Computed values

r2SCAN+rVV10 gives N2H4 adsorbed on fluorinated bixbyite Y2O3(111), with 3.1 bridging F per nm² (coverage 0.52 per nm², intact) a shortest N-Y bond length between adsorbate and surface of 2.63 Å, a largest change in nitrogen-nitrogen bond length on adsorption of 0.014 Å and a maximum adsorption-induced N–H bond length change of 0.007 Å. DD-PBE0 on HSE06 geometries predicts that a Cr dopant on a Ga site (Cr_Ga) in zinc-blende GaAs (F-43m) (charge 0, spin 3/2, about C3v symmetry, nucleus: Ga with 4 As at 2.44 to 2.46 Å, 3.97 Å from the atom with the most spin, mean of 3 alike) has a net spin within the atom's Voronoi cell of 0.005 electrons. HISS gives C on S's site in 2H-MoS2 (P63/mmc) (net spin 0 μB at charge 0 and 1 μB at charge -1) a mass-weighted lattice relaxation ΔQ between the 0 and -1 charge states of 1.85 amu^½ Å and a maximum atomic displacement between charge states 0 and -1 of 0.25 Å. r2SCAN+rVV10 predicts that a Ru atom (in O4Ru; bonded to 4 O) of reacted RuO4 (inserted into a surface bond) on Cl-covered Ge(100)-p(2×1) with all dimers doubly occupied (one Cl per dimer Ge) (coverage 0.78 per nm²) (remark: other products may be lower) has a minimum Ru–O bond length of 1.63 Å, a longest Ru–O bond length of 2.10 Å and a vertical position with respect to the top non-H surface atom prior to adsorption of -0.7 Å. PBEsol on HSE06 geometries gives a Ru dopant on an Al site (Ru_Al) in wurtzite AlN (P6_3mc) (charge 0, spin 1/2, about C1 symmetry, nucleus: Al with 4 N at 1.88 to 1.89 Å, 3.15 Å from the atom with the most spin) (remark: the isotropic part lacks core polarization) a ²⁷Al isotropic hyperfine coupling constant of 19.4 MHz and a ²⁷Al dipolar hyperfine coupling b (A∥ = a_iso + 2b) of 1.08 MHz. r²SCAN predicts that an O atom (bonded to 2 In and 2 Ga; 2.80 Å from the defect) at an O vacancy holding one H (charge +1; as H on metal; the missing O was bonded to 2 In and 1 Ga; nearest metals Ga at 1.9 Å, In at 2.3 Å, In at 2.6 Å, In at 3.2 Å and In at 3.4 Å) in amorphous In-Ga mixed oxide with a molar In-to-Ga ratio of 2:1 (remark: such values missed their lab check; a learned potential made the glass) has a nuclear quadrupole coupling constant C_Q of ¹⁷O of -3.96 MHz and an asymmetry parameter of the nuclear quadrupole interaction of 0.67. r2SCAN on HSE06 geometries predicts that a Sn–Sr defect pair (Sn_Hf–Sr_Hf) in monoclinic HfO2 (charge -1, spin 1/2, about C1 symmetry, nucleus: O with 1 Sn at 1.99 Å, 1 Hf at 2.08 Å, 1 O at 2.12 Å and 1 Sr at 2.44 Å, 2.12 Å from the atom with the most spin) (remark: this charge is never the stable one) has a ¹⁷O CQ of 6.33 MHz and a net spin within the atom's Voronoi cell of 0.436 electrons. r²SCAN gives a Ge–vacancy defect pair (Ge_Al–V_O) in alpha-Al2O3 (net spin 1 μB at charge -2 and 0 μB at charge -3) (remark: the same atoms are lower as another defect) a mass-weighted lattice relaxation ΔQ between the -2 and -3 charge states of 2.25 amu^½ Å and a maximum atomic displacement between charge states -2 and -3 of 0.18 Å. RPBE on rescaled rev-vdW-DF2 geometries predicts that Si/Ti-terminated Ti5Si3(0001) with O in a subsurface interstitial position (2.1 O atoms/nm², most stable site up to 2.15 Å deep) (remark: the same calculation in rev-vdW-DF2 missed its lab check on pure metals) has an oxygen absorption energy from H2O gas with release of H2 gas (positive = endothermic) of -2.64 eV and an energy relative to the adsorbed state O* of 0.05 eV. r2SCAN molecular dynamics predicts that the recoil ejection of H from the surface of H-passivated Si(111) (one H per top-layer Si) (kick 25° from the outward normal at a random open azimuth to the H atom, which has 1 H-Si bond to the surface and is outermost, 1.15 nm² cell at 0 K) (remark: not checked against measurements) has an estimated kinetic energy remaining in the outward motion of H once free of the surface, given a recoil of 3.886 eV of 0.12 eV, an estimated kinetic energy remaining in the outward motion of H once free of the surface, given a recoil of 4.233 eV of 0.35 eV and an estimated kinetic energy remaining in the outward motion of H once free of the surface, given a recoil of 5.747 eV of 1.55 eV. TASK on r2SCAN geometries gives GaAs (F-43m) with Hf replacing 3.12% of the Ga atoms (6.9×10²⁰ cm⁻³) (periodic array of neutral dopants, at the undoped r2SCAN lattice, no spin-orbit coupling) (remark: not checked against measurements; one dopant per cell can't show mixed charge states) a host-band free-carrier count per dopant of 0.00. RPBE + harmonic transition-state theory on rescaled r2SCAN geometries and vibrations predicts that Br hopping between interstitial positions in tetragonal TiAl3 (I4/mmm) (at rest Br takes a site of Al and pushes that atom out, in the fastest direction, within the (001) plane, under 1 bar each of HBr and H2, as if the solution stayed dilute and no compound formed) (remark: not checked against measurements; one saddle of the network is mostly a move of host atoms, with an assumed prefactor) has a log10 permeability in atoms/(m·s) at 100 °C of -67.0, a log10 permeability in atoms/(m·s) at 400 °C of -29.7 and a log10 permeability in atoms/(m·s) at 800 °C of -12.3. HISS + transition-state theory with r2SCAN prefactors gives interstitial oxygen in amorphous indium gallium zinc oxide (In:Ga:Zn = 1:3:6) (mean over sites) (remark: a learned potential made the glass; not checked against measurements; it may sooner change its charge at most sites; a lower hop is often missed) a decimal logarithm of the lowest-barrier hop rate per second for the O–O dimer bond shifting to another pair of O, charge 0, at 100 °C of -11.2, a decimal logarithm of the lowest-barrier hop rate per second for the O–O dimer bond shifting to another pair of O, charge 0, at 250 °C of -4.3 and a decimal logarithm of the lowest-barrier hop rate per second for the O–O dimer bond shifting to another pair of O, charge 0, at 400 °C of -0.4. r2SCAN+rVV10 predicts that a shorted capacitor of tetragonal (P4mm) BaTiO3 (001) on SrO-ended SrRuO3(001) and under TiN(001) (17 cation planes thick, ending in TiO2, cubic perovskite SrRuO3 and rock-salt TiN strained to fit the film, abrupt single-domain model, polarized away from the top interface, reached by spontaneous reversal from the opposite polarity, planes counted from the interface that the polarization points away from) (remark: not checked against measurements; the top electrode is strained by up to 6.1%) has a layer-averaged cation Bader charge (cation layer 7) of 2.29 e, a layer-averaged cation Bader charge (cation layer 8) of 1.56 e, a layer-averaged cation Bader charge (cation layer 9) of 2.29 e, a layer-averaged cation Bader charge (cation layer 10) of 1.56 e, a layer-averaged cation Bader charge (cation layer 11) of 2.28 e and a layer-averaged cation Bader charge (cation layer 12) of 1.56 e. GGA-PBEsol gives Mo on Ag's site next to a vacancy of Ag in Ag (Fm-3m) (in the lowest form on its migration path) a local moment of the impurity atom of 2.0 Bohr magnetons and a change in total magnetic moment due to the defect of 2.9 Bohr magnetons. r2SCAN on r2SCAN+rVV10 geometries gives an N atom (in C2H5N; bonded to 2 C, and to 3 Ta of the surface) of reacted SiMe2(NMe2)2 (split into C4H12NSi (on Ta), C2H5N (on Ta) and H (on Ta)) on bare Ta(110) slab (coverage 0.81 per nm²) (remark: other products may be lower) a Bader charge on N in the ground state of -1.32 e, a Bader charge of N with the core hole (hole charge included) of -1.24 e and a change in adsorbate Bader electron population from the ground state to the core-hole state (overestimates electron transfer) of 0.62. HSE06 on r2SCAN geometries gives an O atom (bonded to 2 In and 1 Zn; 2.87 Å from the defect) at interstitial H (charge -1; as H on metal; nearest metals Zn at 1.7 Å, In at 2.0 Å, Zn at 2.5 Å, Zn at 3.2 Å and In at 3.3 Å) in amorphous In-Zn oxide (In:Zn = 5:1) (remark: such values missed their lab check; a learned potential made the glass; usually not the lowest form at this charge) a nuclear quadrupole coupling constant C_Q of ¹⁷O of 4.36 MHz. transition-state theory on HSE06-D3(BJ)//r2SCAN+rVV10 gives the reaction O-H* + Si2Cl6 + H2O → O-Si(SiCl3)Cl2* + HCl + H2O (first ligand exchange; SiCl3 = trichlorosilyl) on α-cristobalite SiO2(101) with 4.9 single silanols per nm² (1.63 nm² cell) (remark: r2SCAN+rVV10 missed its lab check on barriers; the products lie above the transition state) a decadic logarithm of the unimolecular rate constant (s⁻¹) for reaction of the adsorbed complex at 100 °C of 3.7, a decadic logarithm of the unimolecular rate constant (s⁻¹) for reaction of the adsorbed complex at 200 °C of 5.1, a decadic logarithm of the unimolecular rate constant (s⁻¹) for reaction of the adsorbed complex at 300 °C of 6.1 and a decadic logarithm of the unimolecular rate constant (s⁻¹) for reaction of the adsorbed complex at 400 °C of 6.8. a mean-field microkinetic model on rev-vdW-DF2 (worse than guessing on published processes) predicts that thermal ALD of CoSi2 on Co/Si-terminated CoSi2(110) from Co(acac)2, then SiH3CH3 (doses: 10 Pa for 2 s then 100 Pa for 10 s, with 5 s purges, acac: acetylacetonate) (remark: this model missed its lab check; the model has no sink for the precursor's carbon, so any that stays limits growth; no growth of CoSi2, with solid C favoured; that may be false, as this functional puts deposition too far uphill) has a net Co gain per ALD cycle at a substrate temperature of 100 °C of 0.00 atoms/nm², a net Si gain per ALD cycle at a substrate temperature of 100 °C of 0.00 atoms/nm², a net Co gain per ALD cycle at a substrate temperature of 200 °C of 0.00 atoms/nm², a net Si gain per ALD cycle at a substrate temperature of 200 °C of 0.00 atoms/nm², a net Co gain per ALD cycle at a substrate temperature of 300 °C of 0.00 atoms/nm² and a net Si gain per ALD cycle at a substrate temperature of 300 °C of 0.00 atoms/nm². r²SCAN gives an O atom (bonded to 2 In and 2 Zn; 3.44 Å from the defect) at an O vacancy holding two H (charge +2; as one H on metal and a hydroxyl; the missing O was bonded to 4 In; nearest metals In at 1.9 Å, In at 2.0 Å, In at 2.4 Å, In at 2.6 Å and In at 3.3 Å) in amorphous In-Zn mixed oxide with a molar In-to-Zn ratio of 2:1 (remark: such values missed their lab check; a learned potential made the glass; includes a lasting rearrangement of the glass) a nuclear quadrupole coupling constant C_Q of ¹⁷O of 1.78 MHz and an asymmetry parameter of the nuclear quadrupole interaction of 0.36. LAK on r2SCAN geometries gives InN (P63mc) with Sn on 2.78% of the In sites (8.9×10²⁰ cm⁻³) (periodic array of neutral dopants, at the undoped r2SCAN lattice, no spin-orbit coupling) (remark: not checked against measurements) an EF − EC (undoped host with the same number of electrons in jellium) of 1.523 eV. PBE0-D3(BJ)/SMD//B3LYP-D4 with 12 explicit outer waters predicts that the aqueous-phase ligand substitution step [Zr(C5H7O2)(OH)(H2O)4]²⁺ + C5H8O2 ⇄ [Zr(C5H7O2)2(H2O)4]²⁺ + H2O (ligand, in any protonation state: acetylacetonate) (remark: not checked against measurements, and ωB97M-V/SMD's mean absolute error on binding constants is 2.5 log units) has a log K value for the reaction at 25 °C of 6.7. r2SCAN+rVV10 gives a surface Ti atom (bonded to 8 Si, and to N of the adsorbate; 0.1 Å above the adsorbate-free surface's top heavy atom; one of 2 alike) beside intact adsorbed Ti(NMe2)4 on clean C54-TiSi2(001) (coverage 0.64 per nm²) (remark: the thin slab distorts; the surface is metastable, as it has a lower form; partly dissociated, with a bond stretched by over 18%) a minimum Ti–Si bond length of 2.64 Å, a longest Ti–Si bond length of 2.93 Å and a length of the Ti-N bond to the adsorbed species of 2.08 Å. harmonic transition-state theory on r2SCAN+rVV10//rev-vdW-DF2 gives RuCl4* + Al* → RuCl3* + AlCl* on Ru(0001) (13.8 Al/nm² precoverage) (1.02 nm² cell) (remark: the same calculation in rev-vdW-DF2 missed its lab check on clean surfaces' barriers; the surface itself rearranges; the barrier may be too low, as DFT didn't follow the whole path; may be too fast, as any rise to the separated fragments isn't counted) a base-10 logarithm of the per-site forward rate constant in s⁻¹ at 200 °C and unit coverages of 2.7, a base-10 logarithm of the per-site forward rate constant in s⁻¹ at 300 °C and unit coverages of 4.7 and a base-10 logarithm of the per-site forward rate constant in s⁻¹ at 400 °C and unit coverages of 6.0. LAK on r2SCAN geometries gives an O atom (bonded to 2 In and 2 Ga; to 1 In and 2 Ga without the defect; 2.27 Å from the defect) at an O vacancy with one H 3.2 Å away (charge -1; as H on metal; the missing O was bonded to 1 In and 2 Ga; the metals nearest to the vacant site are In at 1.7 Å, Ga at 1.7 Å, Ga at 2.2 Å, Ga at 2.6 Å and Ga at 3.5 Å) in amorphous In-Ga oxide (In:Ga = 1:1) (remark: such values missed their lab check; a learned potential made the glass; metals trap two of the electrons, and in HSE06 such forms are almost never as stable as charge +1; includes a lasting rearrangement of the glass) a nuclear quadrupole coupling constant C_Q of ¹⁷O of -2.04 MHz. r2SCAN+rVV10 gives initially bare tetragonal SrTiO3(001), SrO-ended, after replacing 7.4 O per nm² by S (1.21 nm² cell) (remark: a rebuilt layer, which a real surface needn't reach) a vacuum-level shift ΔE_vac from the unmodified surface, with the slab-interior potential as reference of 2.94 eV. HISS gives N on O's site next to a vacancy of Zn in wurtzite ZnO (P63mc) (net spin 2 μB at charge -1 and 1 μB at charge -2) (remark: one charge is never the lowest (negative U); such barriers missed their lab check, and real ones can be far lower) a classical barrier to electron trapping by the defect in charge state -1, from configuration-coordinate curves of 0.01 eV, a Marcus barrier for electron capture in charge state -1 of 0.04 eV and a hole capture barrier from Marcus theory (initial charge state -2) of 0.19 eV. PBE0-D3(BJ) on r2SCAN+rVV10 geometries predicts that one Xe atom in amorphous GeS2 (at one cell's bottleneck, centred 2.39 Å from the nearest atom of the undisturbed glass, closest contact Xe to S 3.21 Å) (remark: not checked against measurements; a learned potential made the glass; the top is approximate, as no saddle converged) has an ETS − E_gas for permeation (TS: highest point of the easiest path through the glass, gas: free-gas reference state) of 0.68 eV and an ETS − E_min for diffusion (TS: highest point of the easiest path through the glass, min: lowest-energy site) of 1.15 eV. PBEsol at r2SCAN's lattice gives Ge on La's site next to interstitial H in hexagonal La2O3 (P-3m1) (charge +2, C1 symmetry, local vibrational mode: the 2nd highest of 3 found about its light atoms, a bend or wag of H across its bond to O) a harmonic frequency ω of 941 cm^-1. TASK predicts that O_i near the a-HfO2/a-In2O3 interface (2.9 Å into the amorphous In2O3 from interface 2, bonded to 1 Hf + 2 In at charge +1, bonded to 4 In at charge -2) (remark: one site in one model; a metastable level in HSE06; the glass itself may hold the carrier; not converged with the cell's size; its depth differs with its charge; the same calculation in HSE06 missed its lab check) has a Fermi level above the amorphous In2O3 VBM at which charge states -1 and -2 have equal formation energy of 0.84 eV. r²SCAN predicts that Be-doped BP (F-43m, 6.25% of B sites substituted, 2.7×10²¹ cm⁻³) (periodic array of neutral dopants, at the undoped r2SCAN lattice, no spin-orbit coupling) (remark: not checked against measurements) has a scattering potential of the dopant for valence band holes (product of cell volume and r.m.s. matrix element, wave vector change 0.98 Å⁻¹, 0.48 eV from the band edge) of 80 eV Å³. binary-encounter-Bethe (BEB) theory on G0W0 levels//ωB97X-D3(BJ) gives gaseous P(iPr)3 (name: triisopropylphosphine) (remark: not checked against measurements) an electron kinetic energy at the ionisation cross-section peak (E_peak) of 70 eV.